Calculated properties

DFT-r2SCAN run on Ag3Sr on amorphous SiO2 (remark: a learned potential made the glass) finished: unrelaxed work of separation = 1.591 J/m²
DFT-r2SCAN run on Nb3Cu gate on a-SiO2 (remark: a learned potential made the glass) finished: unrelaxed work of separation = 1.677 J/m²
DFT-r2SCAN run on Ta3Ni gate on a-SiO2 (remark: a learned potential made the glass) finished: unrelaxed work of separation = 1.901 J/m²
DFT-r2SCAN run on Ir3Sc on amorphous SiO2 (remark: a learned potential made the glass) finished: unrelaxed work of separation = 1.465 J/m²
DFT-r2SCAN run on W3Co on amorphous SiO2 (remark: a learned potential made the glass) finished: unrelaxed work of separation = 1.533 J/m²
DFT-r2SCAN run on Hf3Pd gate on a-SiO2 (remark: a learned potential made the glass; the effective work function missed its lab check) finished: unrelaxed work of separation = 2.339 J/m²
DFT-r2SCAN run on Ir3Hf gate on a-SiO2 (remark: a learned potential made the glass) finished: unrelaxed work of separation = 1.540 J/m²